First-principles data

1. gold adatom on free-standing single-layer 1T-ZrSe2: r2SCAN+rVV10 most stable charge with Fermi level in mid gap 1 e
2. 4H-silicon carbide, In_C defect, 4H phase, defect on the C h site, charge state -1, without free-carrier scattering, orientationally averaged: r2SCAN + T-matrix and Boltzmann transport (remark: this method missed its lab check on dopants that give free carriers; the defect's scattering is probably a little low; rough, as it's largely extrapolated to long waves) lattice thermal conductivity at 300 K (1e21 defects/cm³) 45.1 W/(m K)
3. amorphous InGaZnO4 cooled from the melt at 270 K/ps, O atom (bonded to 1 In, 1 Ga and 1 Zn; 3.66 Å from the defect) at interstitial H (charge +1; as a hydroxyl; nearest metals Zn at 2.3 Å, In at 2.6 Å, Ga at 2.6 Å, Zn at 2.7 Å and In at 3.0 Å): LAK on r2SCAN geometries (remark: such values missed their lab check; a learned potential made the glass) quadrupole coupling C_Q of ¹⁷O 5.02 MHz
4. zinc-blende indium phosphide, Vac_In defect, total magnetic moment 1 μB for q = 0 and 2 μB for q = -1, metastable configuration at q = 0: HISS (remark: the same atoms are lower as another defect; may be a broken-symmetry spin state; the spin is unsure; such values missed their lab check) emission width at 0 K (hole capture at charge -1) 0.14 eV
5. amorphous Ga-Zn mixed oxide with a molar Ga-to-Zn ratio of 1:5, O vacancy holding two H (charge +1; as two H on metals; the missing O was bonded to 2 Ga and 1 Zn; nearest metals Ga at 1.7 Å, Zn at 1.8 Å, Ga at 2.9 Å, Zn at 3.5 Å and Zn at 3.5 Å): HSE06 on r2SCAN geometries (remark: not checked against measurements; a learned potential made the glass; this form is never the stable one in HSE06) standard deviation of the whole ESR pattern from In, Ga and H hyperfine splittings 17.0 mT, standard deviation of the whole ESR pattern from In, Ga and H hyperfine splittings (without the nucleus that adds most) 1.8 mT, participation ratio of the spin (as a share of a cell of about 150 atoms) 0.036
6. fcc Cu(111) with one substitutional Sn atom per cell in its top layer, in-plane cell area 89 Å²: r2SCAN + Boltzmann transport (remark: this method missed its lab check) diffuseness 1 - p of electron scattering (share of drift momentum lost, 0 if specular) 0.454, added resistivity times thickness per surface of a thick film 5.30 μΩ cm nm, diffuse-scattering cross-section per defect 22.6 Å², rise in resistivity times thickness over the clean surface's, scaled to one defect per nm² 2.64 μΩ cm nm
7. tetragonal titanium aluminide (TiAl) (space group P4/mmm), C diffusing interstitially, C surrounded by 3 Al and 3 Ti at the rate-determining saddle point for three-dimensional diffusion: r2SCAN meta-GGA (remark: run without spin, though r2SCAN would give the crystal moments; rough, from a coarse k-mesh) relaxation volume 9.5 Å³
8. gaseous GeH(SiH3)⁺, doublet, rearranged, cation of: hydrido(silyl)germanium: ωB97X-D3(BJ) zero-point energy 0.890 eV, lowest harmonic wavenumber 172 cm-1, highest harmonic wavenumber 2363 cm-1
9. gas-phase reaction Hf(CH3O)(MeCp)2(CH3) → Hf(HCHO)(MeCp)2 + CH4: transition-state theory on ωB97M(2)//PBE0-D3(BJ) with Lindemann falloff (remark: the same calculation in ωB97M-V missed its lab check on main-group rates) log10 of the rate constant in s⁻¹ (300 °C, in 100 Pa of N2) -2.4
10. OH-covered Cu2O(100) (5.6 bridging OH per nm²), a model for native Cu oxide, reaction O-H* + Ru(tmm)(CO)3 → O-Ru(CO)3(tmm·H)* (Ru(tmm)(CO)3 = tricarbonyl(trimethylenemethane)ruthenium) at a full inhibitor layer of bis(dimethylamino)dimethylsilane (bound by SiMe2(NMe2)2 + H* → SiC4H12N* + C2H7N; 1.4 per nm²), less one molecule per cell,, supercell area 1.43 nm², p_gas = 10 Pa: transition-state theory on r2SCAN+rVV10 (remark: not checked against measurements; the product can fall back, so it assumes a further step that takes 1 s; with estimated vibrations) log10 of the net rate per site in s⁻¹, ignoring competing reactions (150 °C) -7.5, log10 of the net rate per site in s⁻¹, ignoring competing reactions (250 °C) -8.7, log10 of the net rate per site in s⁻¹, ignoring competing reactions (350 °C) -9.5
11. gaseous Y(MeCp)⁻, doublet, anion of: (methylcyclopentadienyl)yttrium: ωB97X-D3(BJ) Hirshfeld charge on the Y atom -0.44 e, Hirshfeld charge on the methylcyclopentadienyl ligand -0.56 e, Hirshfeld spin population on the Y atom 0.74, Hirshfeld spin population on the methylcyclopentadienyl ligand 0.27
12. loss of one H atom from adsorbed CH3CHC to the Mo(321) surface, leaving CH2CHC* and H*: harmonic transition-state theory on RPBE//rev-vdW-DF2 log10 of the forward rate constant in s⁻¹ (200 °C) 11.7, log10 of the forward rate constant in s⁻¹ (300 °C) 11.9, log10 of the forward rate constant in s⁻¹ (400 °C) 12.1, log10 of the backward rate constant in s⁻¹ (300 °C, per site at unit coverages) 3.4